Compound  Space group  Functional  net magnetic moment μ [μB per atom]
CsCl-type CoSi  Pm-3m  GGA-PBE  0.31